Formula & Case & Theory & Interatomic distance between the reacting tantalum and nitrogen atoms at the transition state [Å] & Interatomic distance between the reacting nitrogen and tungsten atoms at the transition state [Å] \\
\hline
bare W(110) & reaction Ta(NtBu)(NMe2)3 → Ta(NtBu)(NMe2)2* + NMe2* (Ta(NtBu)(NMe2)3 = (tert-butylimido)tris(dimethylamido)tantalum) at a full inhibitor layer of (dimethylamino)trimethylsilane (bound by SiMe3(NMe2) → SiC5H14N* + ½ H2; 2.0 per nm²), less one molecule per cell,, 1.48 nm² cell & r2SCAN+rVV10 & 3.15 & 2.06 \\